DFT results

| crystal | case | functional | remark | result |
|---|---|---|---|---|
| Si–N bond cleavage by aqueous HF2⁻ in the silicon nitride cluster model Si(OH)3-NHSiH3 | 2 further explicit waters, etchant at 1 mol/L, associative path | ωB97M-V/SMD//B3LYP-D4 | this method missed its lab check | ΔG(separated reactants → reactant complex) at 25 °C 5.3 kJ/mol; Gibbs free energy change at 25 °C from the separated reactants to transition state 1 (Si-F bond-forming step) 41.0 kJ/mol; Gibbs free energy at 25 °C of adduct intermediate Int1 referenced to the infinitely separated reactants 23.2 kJ/mol; free energy of the second transition state (2 hydrogen transfers) with respect to the isolated reactants at 25 °C 54.4 kJ/mol; relative Gibbs energy of the adduct INT2 (25 °C, separated reactants as zero) 5.0 kJ/mol; G(TS3, Si-N breaking) − ΣG(isolated reactants) at 25 °C 9.3 kJ/mol |
| aqueous cleavage of the In-O bond of In(OH)2(H2O)-OSn(OH)3 (a cluster model of an oxide of In, Ga, Zn or Sn, such as IGZO or ITO) by HF2⁻ | 3 further explicit waters, etchant at 1 mol/L, a path on which the metal first binds the new group | ωB97M-V/SMD//B3LYP-D4 | this method missed its lab check; includes the metal's uptake of water; the metal may hold too few waters; forms with a further bridge, which can be much lower, were left out | ΔG(separated reactants → reactant complex) at 25 °C -92.3 kJ/mol; Gibbs free energy difference ΔG at 25 °C of transition state 1 (In-F formation accompanied by H transfer) with respect to the sum of the isolated reactants -76.9 kJ/mol; Gibbs free energy at 25 °C of intermediate Int1 (after the metal binds a new ligand other than water, before bond cleavage) referenced to the infinitely separated reactants -121.3 kJ/mol; ΔG‡_TS2 vs. infinitely separated reactants, In-F formation with In-O scission, 25 °C -92.2 kJ/mol; G(INT2) − G(separated reactants) at 25 °C (bond intact, new non-aqua ligand on the metal) -147.6 kJ/mol; G(TS3, In-O breaking) − ΣG(isolated reactants) at 25 °C -93.9 kJ/mol |